DFT results

compound & functional & remark & E_ads (vs. isolated atom, negative = bound) [eV] \\
\hline
isolated Mo adatom on Cu(100) with 25% In in the top layer & DFT-PBEsol & the same calculation in r2SCAN+rVV10 missed its lab check on metal adatoms; the adatom is metastable, as it's lower once it enters or rearranges the surface; the adatom is partly embedded, or the surface buckles under it; functionals disagree on its spin; the added element's arrangement is assumed & -3.034 \\